Simulation summary

| crystal | symmetry | method | remark | net magnetic moment μ [Bohr magnetons per atom] |
|---|---|---|---|---|
| CsBiSiS4 | P21/c, #14 | r²SCAN+rVV10 | - | 0.0 |
| Ga2AlN3 (gallium aluminum nitride) | Cmc21, #36 | DFT-r2SCAN | - | 0.0 |
| Zr3TiN4 (zirconium titanium nitride) | Cmmm, #65 | DFT-r2SCAN | - | 0.0 |
| BaNd2Cr2O7 (barium neodymium chromium oxide) | I4/mmm, #139 | DFT-r2SCAN | 4f moments left out | 0.0 |
| Pr-Ag-Ga compound PrAgGa | Imm2, #44 | DFT-r2SCAN | 4f moments left out | 0.0 |
| LaMnSb2 (lanthanum manganese antimonide) | P4/nmm, #129 | r²SCAN+rVV10 | the magnetic order is undecided | 0.0 |
| Sc-Zr-Al compound Sc12ZrAl3 | P4/mmm, #123 | DFT-r2SCAN | - | 0.1 |
| β1-Mg3In | - | DFT-r2SCAN | - | 0.0 |